Simulation summary

Task: estimate the r2SCAN result for Si-site Nb at the Si-core 30° partial (Shockley type, basal plane) in carborundum (P6_3mc, No. 186) (4H polytype, Burgers vector 1/3⟨1-100⟩, line along ⟨11-20⟩, glide plane (0001), core structure: glide set, with its core atoms paired along the line, one defect per 12.3 Å of line) (remark: this method missed its lab check in Si).
Answer: binding energy to the dislocation (positive = attractive) at a Fermi level 0.44 eV above the VBM 0.78 eV and binding energy to the dislocation (positive = attractive) at a Fermi level 2.44 eV above the VBM 1.12 eV

Q: What does dielectric-dependent r²SCAN hybrid on r²SCAN geometries give for Ni_i at the As core of the Lomer edge dislocation in gallium monoarsenide (F-43m, No. 216) (Burgers vector 1/2⟨110⟩, line along ⟨110⟩, glide plane (001), core structure: 5/7 ring, one defect per 16.0 Å of line) (remark: the same calculation in r2SCAN missed its lab check in Si; the crystal between the cell's cores is strongly sheared)?
A: The binding energy to the dislocation in charge state 0 (positive = attractive) is 0.64 eV.

Task: estimate the dielectric-dependent r²SCAN hybrid on r²SCAN geometries result for interstitial Hf at the perfect 60° dislocation in elemental silicon (Fd-3m, No. 227) (Burgers vector 1/2⟨110⟩, line along ⟨110⟩, glide plane (111), core structure: glide set, with a 5/7 ring and its core atoms paired along the line, one defect per 15.4 Å of line) (remark: the same calculation in r2SCAN missed its lab check).
Answer: binding energy to the dislocation in charge state +1 (positive = attractive) 1.40 eV